Formula & Space group & System & Method & Remark & Result \\
\hline
Ba2SrMg3O6 & C2 & - & LAK & - & CBM effective mass 0.45 m_e \\
tetragonal Co4 Ge6 Mn1 & I4̄2m, #121 & substitutional Sn impurity at the Ge site (4-fold site), 1 in 18 & r²SCAN & - & substitution energy E_sub 0.67 eV \\
Pb2SnS3 & Immm & (001) surface, 6.2 Å film & HSE & - & work function Φ 3.70 eV \\
SrTi2O5 & C2 & neutral O vacancy (site 5 of 8), 48-atom cell, from the pure elements & HSE & - & formation energy E_f 5.52 eV \\
monoclinic La1 N2 & C2/c, #15 & - & GGA-PBEsol & - & bulk modulus K 110 GPa \\
Y2Rh3PdIn2 & P3m1 & neutral Pd-on-Rh antisite (next to 3 In, 1 Pd, 3 Rh and 4 Y), 32-atom cell & GGA-PBEsol & - & density of states within about 0.4 eV of the Fermi energy 0.604 states/eV per atom \\
orthorhombic Au1 Sb3 Sn4 & Pmn2₁, #31 & neutral Sn-on-Au antisite, 32-atom cell & HSE & - & density of states within about 0.4 eV of the Fermi energy 0.225 states/eV per atom \\
monoclinic Co1 Fe3 Ni6 Pt2 V4 & C2, #5 & - & MACE-MPA-0 (machine-learned potential) & - & transverse elastic wave velocity in the polycrystal 3.023 km/s; Debye characteristic temperature from elastic data 436.4 K \\
orthorhombic In1 N4 Sc1 Y2 & Pmm2, #25 & neutral Y vacancy defect (site 2 of 2), 32-atom cell & r²SCAN & doubtful: the moment doesn't fit the electron count, so bands are partly filled on this k-mesh & M_tot per cell 2.16 Bohr magnetons; maximum spin magnetic moment on a single atom 0.377 Bohr magnetons \\
cubic F1 In2 La6 N1 & Fm3̄m, #225 & substitutional Ge impurity at the In site, 1 in 8 & HSE & - & density of states within about 0.4 eV of the Fermi energy 0.566 states/eV per atom \\
cubic Bi1 Pd1 Te1 & P2₁3, #198 & (001) face, 13.3 Å film & vdW-DF3-opt1 & - & work function Φ 4.62 eV \\
monoclinic Cu1 Mn1 Se1 Te1 & Cm, #8 & neutral Cu-on-Mn antisite, 32-atom cell & r²SCAN & - & density of states within about 0.4 eV of the Fermi energy 0.516 states/eV per atom; spin polarization around the Fermi energy 6.65 %; M_tot per cell 4.069 Bohr magnetons; maximum spin magnetic moment on a single atom 4.182 Bohr magnetons \\
cubic Co1 Mn3 & Pm3̄m, #221 & substitutional Cu impurity at the Co site, 1 in 8 & GGA-PBEsol & doubtful & density of states within about 0.4 eV of the Fermi energy 1.254 states/eV per atom; spin polarization around the Fermi energy 1.32 %; M_tot per cell 3.114 Bohr magnetons; maximum spin magnetic moment on a single atom 0.915 Bohr magnetons \\
rhombohedral Au1 Ba1 Mg1 Zn1 & R3m, #160 & (112̄0) face, 4.7 Å film & HSE12s+SOC & doubtful: it includes the strain energy of another functional's geometry & surface energy σ 0.62 J/m² \\
V4SbSe8 & F-43m & (001) surface, 15.3 Å film & PET-OMat-S (machine-learned potential) & - & surface energy σ 0.10 J/m² \\
tetragonal In1 La1 O1 & P4/nmm, #129 & (100) face, 10.1 Å film & GGA-PBEsol & - & work function Φ 2.35 eV \\